* CuPtO2 (space group Pmmm), (101) surface: r2SCAN WF 5.32 eV
* (110)-oriented MnFe₆Si surface (space group Cmmm, #65): r2SCAN surface energy γ 2.42 J/m²